Computed values

HSE06 predicts that La₄Ni₂ThTe₈ (space group #82) has a computed Eg of 1.24 eV.
MS2 predicts that Zn5InTe6 (space group R3m) has a mean atomic volume of 28.2 Å³ per atom.
r²SCAN predicts that KCo₄Ga₆ (space group #65) has a weighted surface energy γ̄ (Wulff shape) of 0.62 J/m2, an area fraction of the dominant facet family in the Wulff shape of 49 %, an equilibrium crystal shape (ECS) flatness of 2.49, an elongation ratio of the Wulff shape of 1.04, a sphericity of the equilibrium crystal shape of 0.81 and a formation energy ΔEf for a 5 nm crystallite of 0.045 eV per atom.
r²SCAN+rVV10 gives the (010) surface of Ca15Mg6Sb4As2S12 (space group C2/m) an E_surf of 0.87 J/m2.
r²SCAN gives W₂Os (space group #136) a shear elastic modulus of 165 GPa and a Young's modulus E of 428 GPa.
r²SCAN+U gives Ba₂Sr₂Ni₈V₇MoO₃₂ (space group #1) a shear elastic modulus of 50 GPa and a Young's modulus E of 129 GPa.
HSEsol gives YCuMg₃S₅ (space group #58) an enthalpy of formation of -1.59 eV per atom.
r²SCAN+U gives Mo₇Si₁₆AsO₄₈ (space group #3) an enthalpy of formation of -2.64 eV per atom.